DFT results

[r2SCAN+rVV10] bare Ru(0001) slab, reaction AlMe3 → AlMe2* + Me* (AlMe3 = trimethylaluminium) at a full inhibitor layer of butanethiol (bound by BuSH → C4H9S* + ½ H2; 5.7 per nm²), less one molecule per cell,, surface cell area 1.57 nm²: QTAIM charge of the reacting Al atom at the transition state = 2.20 e, QTAIM charge of the reacting C atom at the transition state = -0.35 e
[PBEsol on HSE06 geometries] α-quartz SiO2 in P3221, Hf on Si's site next to a vacancy of O, charge -1, spin 1/2, about C1 symmetry, nucleus: Hf with 3 O at 1.96 to 1.97 Å and 1 Si at 2.62 Å, part of the defect and with the most spin (remark: a lower, rearranged state exists): net spin within the atom's Voronoi cell = 0.488 electrons
[HSE06 on r2SCAN geometries] amorphous InGaZnO4 of low density (4.75 g/cm³), Ga atom (neighbours O at 1.81, 1.83, 1.86 and 1.94 Å; nearest metal Zn at 2.90 Å; 2.38 Å from the defect) at interstitial H (charge +1; as a hydroxyl; nearest metals Ga at 2.4 Å, Ga at 2.6 Å, Zn at 2.7 Å, Zn at 2.9 Å and In at 3.2 Å) (remark: such values missed their lab check; a learned potential made the glass): ⁷¹Ga quadrupole coupling C_Q (eQV_zz/h) = 21.5 MHz, quadrupolar asymmetry parameter η_Q = 0.22
[RPBE] S-decorated Σ17 [001](530) symmetric tilt GB of bcc-Mo, 1.15 solute atoms/nm² (remark: the same calculation in r2SCAN missed its lab check): most negative segregation energy among the sites, from the most stable site in bulk Mo (negative = attractive) = -2.22 eV
[B2GP-PLYP-D3(BJ)//ωB97X-D3(BJ)] dissociative ionization of gas-phase Si2H3 by electron impact to give SiH2Si⁺ + H + 2e⁻, parent molecule: disilenyl radical (remark: not checked against measurements): E_th (thermochemical, 0 K) = 10.43 eV
[PBEsol ΔSCF on r2SCAN+rVV10 geometries] (111) face of TiN with a full O adlayer, one-third H-capped, occupying the positions of the missing next N layer, Br atom (bonded to Hf; accepting an H bond from O; one of 4 alike) of intact adsorbed HfBr4, coverage 1.08 × 10¹⁴ cm⁻² (remark: not checked against measurements; an idealized termination): Br 3d5/2 binding energy shift relative to Br bonded to Hf in gas-phase HfBr4 (work function of the adsorbate-free surface added) = -3.63 eV
[HSE06 (partly with r2SCAN force constants) + T-matrix and Boltzmann transport] monoclinic hafnia, Fe_i center, isotropic average, defect density 1e20 cm-3, +3 charge state, 3 unpaired spins, electron-phonon scattering not included (remark: the same calculation in r2SCAN missed its lab check on dopants that give free carriers; the defect's scattering is probably a little low; leaves out scattering by the defect's spin or reorientation; the host's anharmonic force constants fit less well than usual): k_L (T = 200 K) = 14.9 W/(m·K), k_L (T = 400 K) = 8.01 W/(m·K), k_L (T = 600 K) = 5.68 W/(m·K)
[ωB97M-V//ωB97X-D3(BJ)] gas-phase dissociative electron attachment e⁻ + InBr3(NHMe2) → InBr2(NHMe2)⁻ + Br (remark: not checked against measurements): E_th (thermochemical, 0 K) = 0.75 eV
[a collision-limit estimate on ωB97M(2)//PBE0-D3(BJ)] gas-phase reaction SnMe3(NCO) → SnMe3 + NCO (remark: not checked against measurements): upper-bound log10 k(p→∞) at 200 °C, with k in s⁻¹ = -28.0, upper-bound log10 k(p→∞) at 300 °C, with k in s⁻¹ = -20.0, upper-bound log10 k(p→∞) at 400 °C, with k in s⁻¹ = -14.3
[rev-vdW-DF2] NH2 adsorbed on Si-terminated tetragonal MoSi2(112) precovered with 9.7 N per nm², 1.24 nm² cell (remark: the surface itself rearranges; the layer has a lower arrangement that the search missed; may include a further rebuilding of the surface): net Bader charge of the adsorbate = -0.75 e, work function shift upon adsorption = -0.27 eV, highest-frequency harmonic mode of the adsorbate = 3573 cm^-1
[DD-r2SCAN] β-silicon nitride, Fe_i center, μ_tot(q = -1) = 3 μB, μ_tot(q = -2) = 2 μB, q = -1 in a metastable atomic configuration (remark: a lower electronic state was found; such values missed their lab check): emission FWHM at 0 K for electron capture in charge state -1 = 0.51 eV
[rev-vdW-DF2] one Sc atom on a free-standing trigonal-prismatic (1H) NbS2 monolayer missing one S atom from its upper face (remark: the same calculation in r2SCAN+rVV10 missed its lab check; a site away from the opening is lower): E_bind at the most favourable binding site, free-atom reference, positive when bound = 6.14 eV, formation energy at the most stable site, referenced to bulk Sc = -2.02 eV, energy relative to an adatom on the pristine sheet at its deepest site = 0.75 eV
[rev-vdW-DF2] reaction SiH2Cl2* → SiH2Cl* + Cl* on Si-terminated C54-TiSi2(111) precovered with 10.3 Cl per nm², supercell area of 1.36 nm² (remark: this method missed its lab check on clean surfaces' barriers; the layer has a lower arrangement that the search missed; the surface itself rearranges; counts from the reactant's rearranged layer; may include a further rebuilding of the surface; only an estimate, as no saddle converged): apparent activation energy relative to the gas-phase reactant = 2.74 eV
[ωB97X-D3(BJ)] transition state of the gas-phase abstraction Ta((CH3)3CN)(N(CH3)2)3 + H → Ta((CH3)3CN)(CH3NCH2)(N(CH3)2)2 + H2, doublet pathway: magnitude of ν_imag = 1140 cm^-1, Hirshfeld charge of the first reactant fragment = 0.07 e, total spin population on the atoms of the first reactant = 0.49
[r2SCAN+rVV10] W(110) with 3.5 F per nm² on its terrace, etch step *WF + *F → WF2(g) (the W is an adatom, and takes F from the terrace), 1.13 nm² cell (remark: not checked against measurements; its electronic state is in doubt): highest overall barrier between any state and a later state, with the desorption step counted = 6.55 eV
[r²SCAN] hexagonal AlN (aluminum nitride) in P63mc, B4 structure, biaxial tension with ε_xx = ε_yy and σ_zz = 0, z ⊥ (0001): strain energy at 7.5% biaxial strain = 145.3 meV per atom, strain energy at 7.8% biaxial strain = 153.5 meV per atom, strain energy at 8% biaxial strain = 119.8 meV per atom
[LDA] Sn-doped rutile TiO2 (1 Sn replacing Ti in 8 formula units), (001) film, 0% biaxial strain, space group C2/m, ideal rutile axes with a ≤ b (remark: not checked against measurements): cell parameter a = 4.577 angstrom, cell length b = 4.577 angstrom, unit-cell edge length c = 2.953 angstrom, cell volume per formula unit = 30.93 Å3
[RPBE on r2SCAN geometries] cubic Nb (niobium) in Im-3m, vacancy-mediated migration of titanium, occupying the Nb lattice site, associated with a missing Nb atom (remark: the same calculation in r2SCAN missed its lab check on differences between solutes): activation energy of diffusion with equilibrium vacancies = 3.04 eV, diffusion activation energy at constant vacancy concentration = 0.43 eV
[LAK on r2SCAN geometries] amorphous In-Ga-Zn-O (In:Ga:Zn = 2:2:1), O atom (bonded to 2 In and 2 Ga at 1.88 to 2.43 Å), undefected host, quenched structure no. 3 (remark: such values missed their lab check; a learned potential made the glass): ¹⁷O quadrupole coupling constant (C_Q) = 1.25 MHz
[PBEsol] interstitial N at the (103)[010] symmetric tilt grain boundary in C11b WSi2, one solute atom per 1.00 nm² (remark: not checked against measurements): lowest segregation energy relative to an interstitial site in bulk WSi2 (negative = favored) = -1.41 eV
[PBEsol] w-AlN with 2.08% P on the anion sublattice, σ = 0, Al48PN47 supercell: open-circuit LA velocity along c, v_L^D = 10.74 km s⁻¹
[r2SCAN+rVV10] HfCp(NMe2)3 adsorbed on bare Si(100), with buckled dimers (p(2×2)), coverage 0.85 per nm², intact (remark: this method missed its lab check; partly dissociated, with a bond stretched by over 18%): adsorption energy, defined as E(adsorbate/surface) − E(surface) − E(free adsorbate) = -3.26 eV
[B2GP-PLYP-D3(BJ)//ωB97X-D3(BJ)] the gas-phase ion-pair formation e⁻ + B(tBu)Cl2 → BCl2⁻ + tBu⁺ + e⁻ (remark: not checked against measurements): E_th (thermochemical, 0 K) = 9.55 eV
[r2SCAN-D4//ωB97X-D3(BJ)] the gas-phase ion-pair formation e⁻ + 1,3-C4F6 → CF2CFCCF2⁺ + F⁻ + e⁻, parent molecule: hexafluoro-1,3-butadiene (remark: not checked against measurements): E_th (thermochemical, 0 K) = 9.46 eV
[ωB97M-V without VV10//ωB97X-D3(BJ)] gaseous CoCp(PH3), name: (cyclopentadienyl)(phosphine)cobalt (remark: not checked against measurements): static electronic polarizability (α_xx + α_yy + α_zz)/3 = 16.5 Å3
[r2SCAN-D4//ωB97X-D3(BJ)] gaseous IrCp(CO)(PMe3), name: carbonyl(cyclopentadienyl)(trimethylphosphine)iridium (remark: not checked against measurements): VIE = 6.48 eV, adiabatic IP = 6.27 eV
[r²SCAN] amorphous In-Ga-Zn-O (In:Ga:Zn = 5:1:6), Ga atom (bonded to 4 O; 3.65 Å from the defect) at an O vacancy (charge +2; the missing O was bonded to 2 In and 1 Zn; nearest metals Zn at 2.1 Å, In at 2.4 Å, In at 2.4 Å, Zn at 3.0 Å and In at 3.3 Å) (remark: such values missed their lab check; a learned potential made the glass; includes a lasting rearrangement of the glass): ⁷¹Ga quadrupole coupling C_Q (eQV_zz/h) = -17.9 MHz, quadrupolar asymmetry parameter η_Q = 0.56
[PBEsol] cubic Pt (platinum) in Fm-3m, free-standing [110] nanowire (d = 0.64 nm), 6 atoms/cell, 300 K, I ∥ wire axis (remark: not checked against measurements): ballistic conductance G with a rigid -0.2 eV shift of the Fermi level = 6.88 G₀, ballistic conductance G with a rigid -0.1 eV shift of the Fermi level = 7.14 G₀, ballistic conductance G with a rigid +0.1 eV shift of the Fermi level = 6.78 G₀, ballistic conductance G with a rigid +0.2 eV shift of the Fermi level = 6.53 G₀
[HSE06] regular O atom near the a-Al2O3/a-In3GaZn2O8 interface, 3.2 Å into the amorphous Al2O3 from interface 2, total charge +1, reaction: O-H → H on another O, sought towards the channel's middle (remark: one path at one site in one model; the bonds that change differ from those named; the products have a lower arrangement; not checked against measurements): barrier height for the reverse reaction = 0.94 eV, E_FS − E_IS = 0.12 eV
[r2SCAN with HSE06 band edges + a polaron self-interaction correction] monoclinic Al7GaN8 in Cm, Mg_Ga center, ordered alloy (remark: may be too deep; the host's gap may be too narrow; this method missed its lab check): transition level ε(0/−) measured from the VBM = 1.03 eV, transition level ε(0/−) measured down from the CBM = 4.20 eV
[ωB97M-V without VV10//ωB97X-D3(BJ)] gaseous Ni(dmamp), name: (1-dimethylamino-2-methyl-2-propoxo)nickel: permanent electric dipole moment = 5.02 D
[r²SCAN] sapphire (aluminum oxide), nearest-neighbor Ge_Al–H_i pair, charge 0, C3 symmetry, local vibrational mode: the 2nd highest of 2, a bend or wag of H across its bond to Ge, 2-fold degenerate: harmonic frequency = 1266 cm^-1, harmonic wavenumber with deuterium substituted for the hydrogen atom of the defect = 938 cm^-1